Q: What does r2SCAN meta-GGA give for InMgY₆ (space group P4/mmm, no. 123)?
A: The distance between the nearest yttrium and indium atoms is 3.46 Å, the d_NN(Y–Y) is 3.46 Å and the distance between the nearest yttrium and magnesium atoms is 3.47 Å.

Q: What does r2SCAN+rVV10 give for Bi₂Sb₆Sn₃ (space group R-3m, no. 166)?
A: The theoretical fundamental gap including spin–orbit effects is 0.00 eV.

Task: estimate the HSE06 hybrid DFT result for Ag₂O₉Ti₄ (space group C2/m, no. 12).
Answer: theoretical E_gap 3.17 eV

Q: What does r2SCAN meta-GGA give for Au₄SnZn (space group P2/m, no. 10)?
A: The single-crystal elastic constant C46 is 7.5 GPa.